Computed values

Formula; Space group; Case; Method; Remark; Result
isolated system of one neutral nitrogen atom and one neutral potassium atom; -; collision treated classically, repulsive wall only, lowest state found, as a function of relative translational energy; scalar-relativistic LDA; not checked against measurements; "σm at 100 eV 2.00 Å²; σm at 300 eV 1.16 Å²; σm at 1000 eV 0.496 Å²; σm at 3000 eV 0.195 Å²"
step Al(N(CH3)2)Cl2* → AlCl2* + N(CH3)2* on the Al/Ni-terminated NiAl(110) surface; -; -; RPBE//rev-vdW-DF2; -; "intrinsic activation energy of the surface step, from the adsorbed reactant 0.88 eV; ETS relative to the gas-phase reactant -0.04 eV"
clean (0001) surface of ruthenium; -; "F atom (in F5W; bonded to W) of the adsorbed product of the step WF6 → WF5* + F*, surface concentration Γ = 0.99 nm⁻²"; r²SCAN ΔSCF on r²SCAN+rVV10 geometries; "its lab check passed, but had no case like this; the product may have lower forms"; F 1s binding energy (referenced to the Fermi level, calibrated to one measured line) 684.31 eV
wurtzite Al0.75Sc0.25N with Zn on 4.17% of the cation sites and O on 4.17% of the anion sites; -; stress-free, one quasi-random Al34Sc12Zn2N46O2 cell; LDA; the same calculation in r2SCAN+rVV10 missed its lab check; "high-frequency relative permittivity ε∞ perpendicular to c 5.15; electronic dielectric constant along [0001] 5.39"
Ruddlesden-Popper Sr3Ti2O7 with 2 La for Sr and 2 Al for Ti in 2 formula units; -; lowest arrangement found, stress-free, space group Cmcm, the ideal Ruddlesden-Popper cell's axes a ≤ b, single domain at 0 K and fixed strain; r²SCAN+rVV10 with PBEsol's Born charges and ε∞; this method missed its lab check; "avg. static dielectric constant κ 26.8; a-axis static dielectric constant 30.8; static dielectric tensor component εbb 30.8; c-axis static dielectric constant 18.6"
Mg3Ni2Ga; Fd-3m; r2SCAN structure; HSE06 + Boltzmann transport with a constant mean free path; not checked against measurements; "orbital MR (B ⊥ I, Bλ = 100 T nm, three-axis average) 8.0 %; orbital MR (B ⊥ I, Bλ = 1000 T nm, three-axis average) 110 %; orbital magnetoresistance with field parallel to current (average of three axes, B times mean free path = 100 T nm) 5.1 %; orbital magnetoresistance with field parallel to current (average of three axes, B times mean free path = 1000 T nm) 48 %"
Ta((CH3)3CNH)N adsorbed on N-terminated ε-TaN(10-11); -; -; RPBE//rev-vdW-DF2; the same calculation in rev-vdW-DF2 missed its lab check; formation energy relative to Ta(s), CH4(g), NH3(g) and H2(g) 2.39 eV
aqueous Ge-H hydrolysis of the SiGe model cluster Ge(SiH3)2F-H by H2O; -; model with 3 extra explicit waters, reacting associatively in pure water; LC-ωPBE-D3(BJ)/SMD//B3LYP-D4; this method missed its lab check; "reactant-complex free energy at 25 °C, referenced to the free reactants 16.8 kJ mol⁻¹; relative Gibbs energy of the intermediate adduct (25 °C, separated reactants taken as zero) 15.8 kJ mol⁻¹; Gibbs free energy of TS2 (Ge–H cleavage and 4 H transfers) relative to the separated reactants at 25 °C 134.5 kJ mol⁻¹; ΔG(separated reactants → product complex) at 25 °C 5.7 kJ mol⁻¹"
interfacial C in the Ir(111)/Si3N4(0001) coincidence interface (beta polymorph of Si3N4); -; interfacial solute density of one atom per 1.60 nm², 25:3 surface cells in coincidence at 30°, Si3N4 side strained by 3.2% and 3.2%; RPBE; "not checked against measurements; an idealized interface, with no sites tried inside the Si3N4"; E_seg at the most stable segregation site, relative to an interstitial site in bulk Ir (negative if bound) -2.47 eV
decomposition of surface-bound SiHI2 to surface-bound SiI2 and hydrogen adatom on Cu(111); -; -; harmonic transition-state theory on optB88-vdW//rev-vdW-DF2; "the same calculation in rev-vdW-DF2 missed its lab check on barriers; only an estimate, as no saddle converged; a reactant or product has no intact minimum"; log10 of the reverse rate constant in s⁻¹ at 300 °C, per site at unit coverages 13.1
gas-phase reaction PH2(SiMe3) → PH2 + SiMe3; -; -; PBE0-D3(BJ); -; "BDE_298 307.6 kJ mol⁻¹; ΔrS(298 K, 1 bar) 158 J/(mol K)"
thermal ALD of Ir on Ir(111) using sequential exposures to Ir(acac)(CO)2, HI and H2; -; doses: 10 Pa for 2 s then 100 Pa for 10 s then 100 Pa for 10 s, with 5 s purges, acac: acetylacetonate; a mean-field microkinetic model on r²SCAN+rVV10//rev-vdW-DF2 (worse than guessing on published processes); "this model missed its lab check; the model has no sink for the precursor's carbon, so any that stays limits growth; self-limited growth"; "net Ir loading per cycle at T = 200 °C 0.48 atoms/nm²; net Ir loading per cycle at T = 300 °C 3.1 atoms/nm²"
diamond(111) with 1 ML of H (one on each surface C atom); -; "band of the bend of CH bonded to three C (mixed with the motion of the slab's own bonds; 8 modes per cell) at the reacting site after the step C-H* + MoO2Cl2 → C-MoO2Cl* + HCl, slab model with a cell area of 0.9 nm²"; r²SCAN+rVV10; the product may have lower forms; "intensity-weighted band center in the harmonic approximation 1293 cm^-1; harmonic wavenumber ν̃ of the deuterated analogue (D instead of H) 1084 cm^-1"
supported Au_2 cluster on bare TaC(100); -; not reacted with the substrate; RPBE; the same calculation in r2SCAN+rVV10 missed its lab check; energy of the heaped or upright form less the flat-lying form 0.32 eV
Si(100)-(2×1), with one Cl on each dimer atom; -; reaction B2H6 → B2H5* + H* (opening one of the surface's Si-Si bonds), 1.18 nm² cell; optB88-vdW//r²SCAN+rVV10; not checked against measurements; ΔEr for forming the adsorbed products from the non-interacting reactants 0.80 eV
dititanium nitride; P4_2/mnm; tungsten diffusion by exchange with a vacancy, occupying the Ti lattice site, associated with a missing Ti atom; optB86b-vdW on r²SCAN geometries; the same calculation in r2SCAN missed its lab check; Ea for diffusion at constant cv 3.19 eV